Computed values

a ScPd5P(001) slab (P4/mmm, No. 123) was studied in DFT-r2SCAN, where its γ_surf equals 1.40 J m⁻².
YSeCl (Pmmn, No. 59) was studied in DFT-r2SCAN, where its shear elastic modulus equals 13 GPa and its tensile modulus equals 32 GPa.
Within HSE06 with spin-orbit coupling where it matters, at 300 K, SrZn2P2 (P-3m1) is found to have a density of states effective mass of holes calculated with the HSE06 hybrid functional of 0.48 m_0.
O in an interstitial position in MgZnSn2As4 (I-4, No. 82) was studied in the study of a defect (r2SCAN+rVV10, against HSE06's band edges), where its ΔE_f of the defect at midgap under optimal growth conditions for its formation equals 3.18 eV and its midgap interstitial formation energy E_form relative to the elemental phase equals -1.47 eV.
Y4PbS2 (Cmcm) was studied in r2SCAN+rVV10, where its bulk modulus equals 79 GPa.
Within DFT-r2SCAN, Bi2CdTiO6 (R3, No. 146) is found to have a shear elastic modulus of 20 GPa and a tensile modulus of 57 GPa.
Within G0W0 from r2SCAN (with r2SCAN's spin-orbit coupling added), rock-salt SrO (Fm-3m) is found to have a theoretical G0W0+SOC direct band gap of 5.71 eV and a theoretical difference between the direct and fundamental band gaps (G0W0+SOC) of 0.11 eV.
CoPtBe2 (Fm-3m, No. 225) was studied in DFT-r2SCAN, where its shear elastic modulus equals 119 GPa and its tensile modulus equals 294 GPa.
Within DFT-HSE06, GaSiO3 (C2/c, No. 15) is found to have a theoretical min. direct gap of 4.26 eV.
Within DFT-HSE06, NaScTiO4 (Pmc21) is found to have a theoretical bandgap energy of 4.26 eV.
Bi3InS6 (R3m, No. 160) was studied in r2SCAN+rVV10, where its theoretical min. direct gap equals 1.16 eV.
Within DFT-r2SCAN, BeSnP2 (I-42d) (anion: P) is found to have a hydrolysis reaction energy ΔE for PH3 generation of -2.28 eV per H₂O.